First-principles data

* the reaction CH3F* → CH3* + F* on Mo(110): rev-vdW-DF2 stretched C-F bond length in the TS geometry (bond breaking) 1.90 angstrom, imaginary frequency of the transition state (magnitude, rigid slab) 499 1/cm, net QTAIM charge on the adsorbate in the transition state -0.37 e, E_ZPE(TS) − E_ZPE(IS) -0.12 eV
* the reaction CH3F* → CH3* + F* on Al-terminated θ-CuAl2(001): rev-vdW-DF2 (remark: a structure isn't fully relaxed) stretched C-F bond length in the TS geometry (bond breaking) 1.87 angstrom, imaginary frequency of the transition state (magnitude, rigid slab) 336 1/cm, net QTAIM charge on the adsorbate in the transition state -0.52 e, E_ZPE(TS) − E_ZPE(IS) -0.10 eV
* the reaction OC(O)CC(O)CF2O* → OC(O)CC(O)CFO* + F* on Cu(111): rev-vdW-DF2 stretched C-F bond length in the TS geometry (bond breaking) 1.60 angstrom, imaginary frequency of the transition state (magnitude, rigid slab) 59 1/cm, net QTAIM charge on the adsorbate in the transition state -2.11 e, E_ZPE(TS) − E_ZPE(IS) -0.03 eV
* CF₂C(O)O* → CFC(O)O* + F* on Ir(111): rev-vdW-DF2 stretched C-F bond length in the TS geometry (bond breaking) 1.74 angstrom, imaginary frequency of the transition state (magnitude, rigid slab) 226 1/cm, net QTAIM charge on the adsorbate in the transition state -0.84 e, E_ZPE(TS) − E_ZPE(IS) -0.03 eV